Crystal	System	Theory	Remark	Result
rutile-phase GeO2 (space group P42/mnm) with 6.25% of the Ge atoms replaced by Sb (2.2×10²¹ cm⁻³)	non-SOC calculation, ordered array of neutral impurities, host at its undoped r2SCAN lattice constants	HSE06 on r2SCAN geometries	not checked against measurements	relative band velocity at E_F (doped/undoped, with the dopant-array band-folding correction) 1.03; spectral weight of the unfolded band at the Fermi surface 86 %; Sb character of the band at the Fermi surface 15 %; projected weight of the undoped band on the atom to be replaced, at the Fermi surface 3.4 %
F-43m phase of BAs with Be-for-B substitution at 3.12% of the B positions (doping level 1.1×10²¹ cm⁻³)	non-SOC calculation, ordered array of neutral impurities, host at its undoped r2SCAN lattice constants	HSE06 on r2SCAN geometries	not checked against measurements	relative band velocity at E_F (doped/undoped, with the dopant-array band-folding correction) 1; spectral weight of the unfolded band at the Fermi surface 93 %; Be character of the band at the Fermi surface 2.9 %; projected weight of the undoped band on the atom to be replaced, at the Fermi surface 1.4 %
cubic SrTiO3 (Pm-3m) with a 6.25% Sn fraction on the Ti sublattice (1.0×10²¹ cm⁻³)	non-SOC calculation, ordered array of neutral impurities, host at its undoped r2SCAN lattice constants	TASK on r2SCAN geometries	not checked against measurements; forms that distort the whole host were lower	zone-folding-corrected conduction-band group velocity relative to the undoped band's, at the Fermi level that one electron per dopant would give 1; Bloch character of the unfolded conduction band at the filling level for one electron per dopant atom 68 %; proportion of conduction-band wavefunction weight on Sn sites at E_F assuming one electron per dopant 0.0 %; projected weight of the undoped conduction band on the atom to be replaced, at the level one electron per dopant would reach 6.0 %
F-43m InSb containing 4.5×10²⁰ cm⁻³ of As_Sb defects (3.12% of Sb sites)	neutral dopants in a periodic supercell, lattice constants fixed at the undoped r2SCAN+rVV10 values, without SOC	TASK on r2SCAN geometries	not checked against measurements	zone-folding-corrected conduction-band group velocity relative to the undoped band's, at the Fermi level that one electron per dopant would give 0.99; Bloch character of the unfolded conduction band at the filling level for one electron per dopant atom 98 %; proportion of conduction-band wavefunction weight on As sites at E_F assuming one electron per dopant 2.6 %; projected weight of the undoped conduction band on the atom to be replaced, at the level one electron per dopant would reach 1.6 %
tin-doped InAlP2 (P-4m2) with [Sn_Al] = 1.4×10²¹ cm⁻³ (12.5% of that sublattice)	ordered alloy phase, periodic dopants in the neutral charge state, undoped r2SCAN lattice vectors, spin-orbit effects omitted	TASK on r2SCAN geometries	not checked against measurements; its carriers are neither clearly free nor bound	zone-folding-corrected conduction-band group velocity relative to the undoped band's, at the Fermi level that one electron per dopant would give 0.96; Bloch character of the unfolded conduction band at the filling level for one electron per dopant atom 93 %; proportion of conduction-band wavefunction weight on Sn sites at E_F assuming one electron per dopant 11 %; projected weight of the undoped conduction band on the atom to be replaced, at the level one electron per dopant would reach 2.5 %
Hf-doped Zn2SnO4 (P4122), 25% Hf_Sn, 3.1×10²¹ cm⁻³	non-SOC calculation, ordered array of neutral impurities, host at its undoped r2SCAN lattice constants	LAK on r2SCAN geometries	not checked against measurements	zone-folding-corrected conduction-band group velocity relative to the undoped band's, at the Fermi level that one electron per dopant would give 1.02; Bloch character of the unfolded conduction band at the filling level for one electron per dopant atom 91 %; proportion of conduction-band wavefunction weight on Hf sites at E_F assuming one electron per dopant 1.7 %; projected weight of the undoped conduction band on the atom to be replaced, at the level one electron per dopant would reach 5.7 %
InGaZnO4 (R3m) with Tl on 6.25% of the Ga sites (7.7×10²⁰ cm⁻³)	crystal with Ga and Zn in separate layers, periodic array of neutral dopants, at the undoped r2SCAN lattice, no spin-orbit coupling	r²SCAN	not checked against measurements	zone-folding-corrected conduction-band group velocity relative to the undoped band's, at the Fermi level that one electron per dopant would give 0.97; Bloch character of the unfolded conduction band at the filling level for one electron per dopant atom 83 %; proportion of conduction-band wavefunction weight on Tl sites at E_F assuming one electron per dopant 11 %; projected weight of the undoped conduction band on the atom to be replaced, at the level one electron per dopant would reach 1.0 %
anatase TiO2 (I41/amd) with Cl on 3.12% of the O sites (1.8×10²¹ cm⁻³)	periodic array of neutral dopants, at the undoped r2SCAN lattice, site symmetry m, no spin-orbit coupling	LAK on r2SCAN geometries	not checked against measurements	relative band velocity at E_F (doped/undoped, with the dopant-array band-folding correction) 0.82; spectral weight of the unfolded band at the Fermi surface 86 %; Cl character of the band at the Fermi surface 0.3 %; projected weight of the undoped band on the atom to be replaced, at the Fermi surface 0.1 %
orthorhombic Pmc2₁ MgZnO2 with Nb at 1.3×10²¹ cm⁻³ on 6.25% of Zn sites	ordered alloy phase, periodic dopants in the neutral charge state, undoped r2SCAN lattice vectors, spin-orbit effects omitted	TASK on r2SCAN geometries	not checked against measurements	relative band velocity at E_F (doped/undoped, with the dopant-array band-folding correction) 0.94; spectral weight of the unfolded band at the Fermi surface 90 %; Nb character of the band at the Fermi surface 5.5 %; projected weight of the undoped band on the atom to be replaced, at the Fermi surface 2.1 %
WS2 (2H polytype, P63/mmc) containing 7.7×10²⁰ Si atoms per cm³ on 2.08% of its S lattice sites	layered bulk, neutral dopants in a periodic supercell, undoped r2SCAN+rVV10 lattice parameters, without SOC	HSE06 on r2SCAN+rVV10 geometries	not checked against measurements	band velocity ratio to the undoped crystal, valence band, unfolded from the dopant superlattice, at the one-hole-per-dopant level 0.71; retained unfolding weight (valence band, at the level for 1 hole per dopant) 64 %; Si contribution to the valence band at the one-hole-per-dopant level 4.2 %; undoped-host share of the valence band on the replaced atom at the Fermi level for one hole per dopant 0.7 %
cubic BN (F-43m) with a 1.56% Si fraction on the B sublattice (1.3×10²¹ cm⁻³)	non-SOC calculation, ordered array of neutral impurities, host at its undoped r2SCAN lattice constants	r²SCAN	not checked against measurements	relative band velocity at E_F (doped/undoped, with the dopant-array band-folding correction) 0.99; spectral weight of the unfolded band at the Fermi surface 96 %; Si character of the band at the Fermi surface 6.7 %; projected weight of the undoped band on the atom to be replaced, at the Fermi surface 0.9 %
Te-doped InAlP2 (P4̅m2), 6.25% Te_P, 1.4×10²¹ cm⁻³	ordered alloy phase, periodic dopants in the neutral charge state, undoped r2SCAN lattice vectors, spin-orbit effects omitted	r²SCAN	not checked against measurements	relative band velocity at E_F (doped/undoped, with the dopant-array band-folding correction) 1.02; spectral weight of the unfolded band at the Fermi surface 93 %; Te character of the band at the Fermi surface 3.3 %; projected weight of the undoped band on the atom to be replaced, at the Fermi surface 2.1 %
WS2 (2H polytype, P63/mmc) containing 7.7×10²⁰ Ge atoms per cm³ on 2.08% of its S lattice sites	bulk van der Waals crystal, ordered neutral dopants, lattice fixed at undoped-host r2SCAN+rVV10 values, 3m site, without spin-orbit coupling	r2SCAN on r2SCAN+rVV10 geometries	not checked against measurements; another form is close in energy, and other methods may prefer it; its carriers are neither clearly free nor bound	band velocity ratio to the undoped crystal, valence band, unfolded from the dopant superlattice, at the one-hole-per-dopant level 0.85; retained unfolding weight (valence band, at the level for 1 hole per dopant) 73 %; Ge contribution to the valence band at the one-hole-per-dopant level 8.1 %; undoped-host share of the valence band on the replaced atom at the Fermi level for one hole per dopant 0.7 %
wurtzite CdS (P6₃mc) with an Al-for-Cd substitution of 6.25%, 1.2×10²¹ per cm³	neutral dopants in a periodic supercell, lattice constants fixed at the undoped r2SCAN+rVV10 values, without SOC	HSE06 on r2SCAN geometries	not checked against measurements	relative band velocity at E_F (doped/undoped, with the dopant-array band-folding correction) 1.01; spectral weight of the unfolded band at the Fermi surface 93 %; Al character of the band at the Fermi surface 3.2 %; projected weight of the undoped band on the atom to be replaced, at the Fermi surface 2.9 %
F-43m phase of AlAs with Si-for-Al substitution at 6.25% of the Al positions (doping level 1.4×10²¹ cm⁻³)	non-SOC calculation, ordered array of neutral impurities, host at its undoped r2SCAN lattice constants	LAK on r2SCAN geometries	not checked against measurements	relative band velocity at E_F (doped/undoped, with the dopant-array band-folding correction) 0.86; spectral weight of the unfolded band at the Fermi surface 76 %; Si character of the band at the Fermi surface 15 %; projected weight of the undoped band on the atom to be replaced, at the Fermi surface 4.0 %
rhombohedral InGaZnO4 (R3m) with P substituting for 11.1% of the Ga (1.4×10²¹ dopants per cm³)	crystal with separate Ga and Zn layers, neutral dopants in a periodic supercell, undoped r2SCAN lattice parameters, C_s site symmetry, without SOC	LAK on r2SCAN geometries	not checked against measurements; another form is close in energy, and other methods may prefer it	relative band velocity at E_F (doped/undoped, with the dopant-array band-folding correction) 0.99; spectral weight of the unfolded band at the Fermi surface 94 %; P character of the band at the Fermi surface 1.7 %; projected weight of the undoped band on the atom to be replaced, at the Fermi surface 2.0 %